Computed values

β-indium(II) selenide, two-dimensional (2D) nanosheet, 3 layers / PBE+D3(BJ) / cleavage energy: 0.30 J/m2